Computed values

| formula | case | theory | remark | result |
|---|---|---|---|---|
| a free-standing (001) film of 6 cation layers cut from antipolar orthorhombic (Pbca) Hf0.5Zr0.5O2 | indexed on a 10.0 × 5.2 × 5.1 Å cell, Hf and Zr in alternate planes, bare | one-shot HSE06 on r²SCAN+rVV10 orbitals and geometries | this method missed its lab check; the k-mesh can miss a band edge | ionisation energy (from the bulk band edge, mean of both faces) 8.09 eV |
| M-phase (P21/c) ZrO₂ (011) film with 3 layers of metal ions and vacuum on both sides | bare | r²SCAN+rVV10 | the same calculation in HSE06 missed its lab check; the k-mesh can miss a band edge | ionisation energy (from the bulk band edge, face with the higher vacuum level) 7.08 eV; ionisation energy (from the bulk band edge, face with the lower vacuum level) 6.43 eV |
| free-standing HfO₂ slab (parent phase: polar orthorhombic Pca21, orientation: (111), cation layers: 5) | polar axis c, with 1 H2O taken up on each face per 45 Å² cell | one-shot HSE06 on r²SCAN+rVV10 orbitals and geometries | not checked against measurements; sensitive to the arrangement of H; the k-mesh can miss a band edge | ionisation energy (polarization's positive face) 5.98 eV; ionisation energy (polarization's negative face) 8.04 eV; electron affinity (polarization's positive face) 1.38 eV; electron affinity (polarization's negative face) 3.43 eV; computed band gap (counting any surface states) 4.60 eV |